Computed values

clean TiN(100), bis(ethylcyclopentadienyl)ruthenium adsorbed on a full inhibitor layer of butylphosphonic acid (bound by BuPO3H2 → PC4H10O3* + ½ H2; 5.6 per nm²), less one molecule per cell,, supercell area of 1.78 nm²; r2SCAN+rVV10 (remark: not checked against measurements); molecular adsorption energy (negative if bound) -0.63 eV
amorphous Si3N4 with 4.3×10¹⁴ cm⁻² NH2 and 4.3×10¹⁴ cm⁻² NH, tetrakis(dimethylamido)titanium adsorbed on a full inhibitor layer of acetic acid (bound by AcOH + NH2* → C2H3O2* + NH3; 4.3 per nm²), less one molecule per cell,, supercell area of 1.16 nm²; HSE06-D3(BJ)//r2SCAN+rVV10 (remark: not checked against measurements; one patch of a glass that a learned potential made; the slab has a lower form); molecular adsorption energy (negative if bound) -0.88 eV
amorphous SiO2 with 4.1 OH per nm², MoCl5 adsorbed on a full inhibitor layer of (3-aminopropyl)triethoxysilane (bound by APTES + H* → SiC7H18NO2* + C2H6O; 1.4 per nm²), 1.45 nm² cell; rev-vdW-DF2//r2SCAN+rVV10 (remark: not checked against measurements; one patch of a glass that a learned potential made; the slab has a lower form); molecular adsorption energy (negative if bound) -0.62 eV
amorphous Al2O3 with 7.2 OH per 100 Å² of surface, MoO2Cl2 adsorbed on a full inhibitor layer of butylamine (bound by BuNH2 + OH* → C4H10N* + H2O; 3.6 per nm²), less one molecule per cell,, supercell area of 1.11 nm²; optB88-vdW//r2SCAN+rVV10 (remark: not checked against measurements; one patch of a glass that a learned potential made; the slab has a lower form); molecular adsorption energy (negative if bound) -1.24 eV
a-MoO3 with 4.1 OH/nm² (Mo native oxide model), ethanol adsorbed, supercell area of 1.46 nm²; r2SCAN+rVV10 (remark: not checked against measurements; one patch of a glass that a learned potential made); molecular adsorption energy (negative if bound) -1.16 eV
amorphous HfO2 with 6.7 OH per 100 Å² of surface, HfCl4 adsorbed on a full inhibitor layer of trimethoxy(propyl)silane (bound by Si(nPr)(OMe)3 + H* → SiC5H13O2* + CH4O; 2.5 per nm²), supercell area of 1.19 nm²; HSE06-D3(BJ)//r2SCAN+rVV10 (remark: not checked against measurements; includes a rearrangement of the surface; it binds more strongly between the inhibitors; one patch of a glass that a learned potential made); molecular adsorption energy (negative if bound) -1.10 eV
hydroxylated m-ZrO2(-111) surface (4.5 bridging OH/nm²), H2 adsorbed on a full inhibitor layer of (dimethylamino)trimethylsilane (bound by SiMe3(NMe2) + H* → SiC3H9* + C2H7N; 3.0 per nm²), supercell area of 1.33 nm²; ωB97M-V//r2SCAN+rVV10 (remark: r2SCAN+rVV10 missed its lab check on layers' densities and losses); molecular adsorption energy (negative if bound) -0.04 eV
bare Cu(100), tetrakis(ethylmethylamido)hafnium adsorbed, 1.01 nm² cell; rev-vdW-DF2//r2SCAN+rVV10 (remark: this method missed its lab check on desorption; crowded by its periodic images); molecular adsorption energy (negative if bound) -1.56 eV